First-principles data

gaseous NsBu2, name: di-sec-butylaminyl radical | G0W0@ωB97X-D3(BJ)//ωB97X-D3(BJ) (remark: not checked against measurements) | ionization energy of occupied level 13, counted from the highest, degenerate levels grouped 14.1 eV | ionization energy of occupied level 14, counted from the highest, degenerate levels grouped 14.6 eV | ionization energy of occupied level 15, counted from the highest, degenerate levels grouped 14.9 eV | ionization energy of occupied level 16, counted from the highest, degenerate levels grouped 15.5 eV | ionization energy of occupied level 17, counted from the highest, degenerate levels grouped 16.6 eV | ionization energy of occupied level 18, counted from the highest, degenerate levels grouped 18.3 eV